Simulation summary

According to PBEsol, Tl$_{2}$Ti$_{2}$O$_{7}$ (space group C2/m) has an average volume per atom of 14.6 Å³ per atom.